DFT results

With r2SCAN, we obtain for NaCd2GaSe4 (space group #121) a D_calc of 4.730 g/cm³, a mean nearest-neighbor separation of 2.524 Å, a lattice parameter a of 6.344 Å, a unit cell dimension c of 11.05 Å and a mean nearest-neighbour (NN) distance of selenium for a coordination number of 4 of 2.641 Å.
Calculations on B5N4Sb (space group #44) with r2SCAN yield a D_calc of 4.767 g/cm³, a mean nearest-neighbor separation of 1.684 Å, a cell length b of 15.98 Å, a unit cell dimension c of 3.832 Å and a ⟨d⟩ from the Sb site to its 4 NNs of 2.326 Å.
With r2SCAN, we obtain for Ta5Nb3Pt4 (space group #107) a D_calc of 15.84 g/cm³, a mean nearest-neighbor separation of 2.733 Å, a lattice parameter a of 4.741 Å, a unit cell dimension c of 18.32 Å, a mean nearest-neighbour (NN) distance of niobium for a coordination number of 14 of 3.041 Å and a mean nearest-neighbour (NN) distance of tantalum for a coordination number of 14 of 3.012 Å.
Calculations on La5YAu4Li2 (space group #107) with r2SCAN yield a D_calc of 8.019 g/cm³, a mean nearest-neighbor separation of 3.178 Å, a lattice parameter a of 5.400 Å and a ⟨d⟩ from the Li site to its 14 NNs of 3.554 Å.
With r2SCAN, we obtain for K2CaMg2Te4 (space group #12) a D_calc of 3.580 g/cm³, a mean nearest-neighbor separation of 2.994 Å, a lattice parameter a of 17.17 Å, a cell length b of 4.546 Å, a unit cell dimension c of 8.552 Å and a β (conventional cell) of 109.7 deg.
With PBEsol, we obtain for Ba2Mg3CdGe4 (space group C222) a D_calc of 5.165 g/cm³, a mean nearest-neighbor separation of 2.839 Å, a lattice parameter a of 6.514 Å, a cell length b of 11.36 Å, a unit cell dimension c of 6.523 Å and a mean nearest-neighbour (NN) distance of magnesium for a coordination number of 4 of 2.764 Å.
Calculations on LaLuCu2O2Te2 (space group #99) with HSE06 yield a D_calc of 7.794 g/cm³, a mean nearest-neighbor separation of 2.469 Å, a lattice parameter a of 4.052 Å, a unit cell dimension c of 9.451 Å and a ⟨d⟩ from the Lu site to its 4 NNs of 2.243 Å.
Calculations on Zr3TiPb2O4 (space group #38) with r2SCAN yield a D_calc of 8.195 g/cm³, a mean nearest-neighbor separation of 2.343 Å, a lattice parameter a of 5.160 Å, a cell length b of 5.158 Å, a unit cell dimension c of 12.18 Å and a mean nearest-neighbour (NN) distance of zirconium for a coordination number of 4 of 2.135 Å.
With r2SCAN+rVV10, we obtain for WTe3Se8 (space group #166) a D_calc of 6.101 g/cm³, a mean nearest-neighbor separation of 2.645 Å, a lattice parameter a of 7.890 Å, a unit cell dimension c of 18.15 Å, a mean nearest-neighbour (NN) distance of tellurium for a coordination number of 6 of 2.811 Å and a mean nearest-neighbour (NN) distance of tungsten for a coordination number of 6 of 2.529 Å.
Calculations on Ni5BiTe2 (space group I4/mmm) with r2SCAN+rVV10 yield a D_calc of 8.992 g/cm³, a mean nearest-neighbor separation of 2.518 Å, a lattice parameter a of 3.834 Å, a unit cell dimension c of 19.03 Å and a ⟨d⟩ from the Bi site to its 12 NNs of 2.664 Å.
Experimentally, BeTe (F-43m) has a density of 5.09 g/cm³. With r2SCAN+D3(BJ), we obtain for BeTe (space group P-3m1) a D_calc of 4.839 g/cm³, a mean nearest-neighbor separation of 2.450 Å, a lattice parameter a of 3.943 Å, a unit cell dimension c of 6.964 Å and a ⟨d⟩ from the Te site to its 4 NNs of 2.466 Å.
With PBEsol, we obtain for Pt3CdAg (space group #10) a D_calc of 16.91 g/cm³, a mean nearest-neighbor separation of 2.794 Å, a lattice parameter a of 4.833 Å, a cell length b of 2.812 Å, a unit cell dimension c of 11.74 Å and a β (conventional cell) of 97.28 deg.